{"formula": "Nb₈Ir", "sg": "Fmmm", "xc": "DFT (r2SCAN)", "formation energy [eV per atom]": -0.21}